Q: What does r2SCAN+rVV10 give for the reaction Mo(NMe2)4 → C8H23MoN4* + H* (by C-H scission; Mo(NMe2)4 = tetrakis(dimethylamido)molybdenum) at a full inhibitor layer of butanethiol (bound by BuSH → C4H9S* + ½ H2; 6.1 per nm²) on clean W(110) (simulation cell cross-section 1.48 nm²) (remark: not checked against measurements; from a constrained structure, not a true saddle)?
A: The transition-state level, with the zero of energy at the separated reactants is 7.07 eV, the barrier height measured from the adsorbed state is 7.52 eV and the transition-state energy difference between the inhibited and uninhibited surfaces (inhibited − uninhibited, each at its best site) is 11.45 eV.

Task: estimate the HSE06-D3(BJ)//r2SCAN+rVV10 result for the reaction O-H* + TiBr4 → O-TiBr3* + HBr at a full inhibitor layer of (dimethylamino)trimethylsilane (bound by SiMe3(NMe2) + H* → SiC3H9* + C2H7N; 2.8 per nm²), less one molecule per cell, on a-SiO2 with a surface OH coverage of 4.1 per nm² (simulation cell cross-section 1.45 nm²) (remark: not checked against measurements; one patch of a glass that a learned potential made; the slab has a lower form).
Answer: transition-state level, with the zero of energy at the separated reactants 0.14 eV, barrier height measured from the adsorbed state 0.87 eV, transition-state energy difference between the inhibited and uninhibited surfaces (inhibited − uninhibited, each at its best site) 0.48 eV, energy change of reaction from isolated reactants to adsorbed products -0.33 eV and net reaction energy with reactants and products at infinite separation 0.03 eV

Task: estimate the optB88-vdW//r2SCAN+rVV10 result for the reaction HfCp2Me2 → Hf(C5H5)2Me* + Me* (HfCp2Me2 = bis(cyclopentadienyl)dimethylhafnium) at a full inhibitor layer of 3-hexyne (bound by hexyne → C6H9* + ½ H2; 2.7 per nm²) on clean Cu(111) (simulation cell cross-section 1.48 nm²) (remark: not checked against measurements; from a constrained structure, not a true saddle; the inhibitors move aside, over an unknown barrier).
Answer: transition-state level, with the zero of energy at the separated reactants 0.87 eV, barrier height measured from the adsorbed state 1.61 eV and transition-state energy difference between the inhibited and uninhibited surfaces (inhibited − uninhibited, each at its best site) 0.96 eV

Q: What does rev-vdW-DF2//r2SCAN+rVV10 give for the reaction [C8H17O3P]H* + Hf(NMe2)4 → [C8H17O3P]Hf(NMe2)3* + HNMe2 (Hf(NMe2)4 = tetrakis(dimethylamido)hafnium) at a full inhibitor layer of octylphosphonic acid (bound by OctPO3H2 + OH* → PC8H17O3* + H* + H2O; 5.0 per nm²) on a-HfO2 with a surface OH coverage of 6.7 per nm² (simulation cell cross-section 1.19 nm²) (remark: not checked against measurements; from a constrained structure, not a true saddle; one patch of a glass that a learned potential made; the reference layer relaxed to a lower form)?
A: The transition-state level, with the zero of energy at the separated reactants is 7.03 eV and the barrier height measured from the adsorbed state is 7.55 eV.